PBE predicts that the (11-20) surface of MgZnO2 (R3m) (4.9 Å film) has an E_surf of 1.12 J m⁻².
MACE-MPA-0+D3(BJ) (machine-learned potential) gives substitutional Cl on the Te site (Cl_Te) (site 2 of 3) in Sb2TeSe (P3m1) (1 out of 9) a ΔE_sub of -0.73 eV.
PBEsol gives the (100) face of PdNiSi2 (Pmn2_1) (10.2 Å thick film) an average nearest-neighbor distance ⟨d_NN⟩ of 2.297 angstrom, an extent of the slab's atomic coordinates along the surface normal of 8.383 angstrom and a minimum distance between any two atoms of 2.204 angstrom.
PBE predicts that a neutral Nb vacancy (V_Nb) in TiNb2Al9 (C2/m) (calculated in a cell of 36 atoms) has a D(E) averaged from about 0.4 eV below to about 0.4 eV above E_F of 0.304 states/eV per atom.
MACE-MPA-0 (machine-learned potential) gives Li8SiGeO8 (Amm2) a K_0 of 88 GPa.
HSE06@PBE predicts that the (110) surface of RbNaF2 (P4/mmm) (13.2 Å film) has a CBM depth below vacuum of 0.81 eV.
LDA gives the (001) face of gamma-SnF2 (10.2 Å thick film) an ionization potential (IP) of 5.72 eV.
PBE gives a neutral Pt vacancy (V_Pt) in PtTe (R-3m) (Pt-rich limit, 28-atom supercell) (remark: doubtful: it includes the strain energy of another functional's geometry) a ΔE_f of 1.56 eV.
PBE gives a neutral N vacancy (site 2 of 2) in In3N2As (P63mc) (36-atom cell, from the pure elements) a ΔE_f of 0.96 eV.
MACE-MPA-0 (machine-learned potential) gives a neutral N interstitial (N_i) in ScGaAl2N4 (Pm) (supercell size: 32 atoms, reference: pure elements) a ΔE_f of 2.21 eV.
optB88-vdW predicts that a free-standing 2D crystal of BiP2V3C6 has a theoretical band gap of 0.15 eV.
PBEsol gives a sheet of CdTiCl6 a formation energy per atom of -1.42 eV atom⁻¹.
PBEsol predicts that Sc3Al2N5 (I4/mmm) has a lattice parameter a of 3.075 angstrom, a lattice parameter c of 21.59 angstrom, a crystal density of 4.211 g/cc, an average nearest-neighbor distance ⟨d_NN⟩ of 2.112 angstrom and a minimum distance between any two atoms of 2.087 angstrom.
PBE+D3(BJ) gives the (010) face of Ga3AlAs4 (Cm) (8.2 Å thick film) (remark: doubtful: it includes the strain energy of another functional's geometry) an E_surf of 0.86 J m⁻².
LDA gives a free-standing 2D crystal of Ge2Sc2Se5 (P-3m1) (2 ML) a CBM depth below vacuum of 5.22 eV.
PBEsol predicts that Ba2F2BrCl (P4mm) has a lattice parameter a of 4.399 angstrom and a lattice parameter c of 7.287 angstrom.
PBEsol gives ScFe2 (Fd-3m) a D(E) averaged from about 0.4 eV below to about 0.4 eV above E_F of 0.829 states/eV per atom, a spin polarization around the Fermi energy of 4.62 % and a largest atomic spin magnetic moment of 1.565 μ_B.
PBEsol predicts that Pb2TeS (P4/mmm) (remark: doubtful: the cell and its end members may not have kept one structure) has a mixing enthalpy with respect to Fm-3m PbS and Fm-3m PbTe of 90.66 meV/atom.
When AgCl (Fm-3m) is measured, the band gap is 3.3 eV (rock-salt, indirect). HSE06 predicts that NaCl-type AgCl has a theoretical band gap of 2.40 eV.
PBEsol gives substitutional N on the C site (N_C) (next to 3 Si and 1 Sn) in GeSi2C2Sn (P3m1) (1 out of 8) a D(E) averaged from about 0.4 eV below to about 0.4 eV above E_F of 0.112 states/eV per atom.
PBEsol predicts that the (11-20) surface of Mg3STe2 (P-3m1) (4.0 Å film) has an E_surf of 0.41 J m⁻².
PET-OMat-S (machine-learned potential) gives CoNiSi4 (Pmmn) a mean atomic volume of 12.9 A^3/atom.
HSEsol predicts that the (001) face of Mg4Sb2O (I4/mmm) (7.2 Å thick film) (remark: doubtful) has an E_vac − E_F of 4.59 eV.
r2SCAN predicts that NbC (P6_3/mmc) has a D(E) averaged from about 0.2 eV below to about 0.2 eV above E_F of 0.224 states/eV per atom.